At the HSE06 level, Ag2AuSbTe3 [Cc] shows a computed energy gap of 0.90 eV.
At the r2SCAN level, AlAgLa2 [P4/mmm, No. 123] shows a density of 6.20 g cm⁻³, a cohesive energy Ec of 3.92 eV atom⁻¹ and a total DOS at the Fermi energy of 0.807 per eV per atom.